With r2SCAN, we obtain for Ag$_2$FeSnSeS$_3$ in Pmn2$_1$ (remark: not the ground state; doubtful: it includes the strain energy of another functional's geometry) a mixing energy relative to Ag$_2$FeSnSe$_4$ and Ag$_2$FeSnS$_4$ in the Pmn21 structure of 4.033 meV atom⁻¹.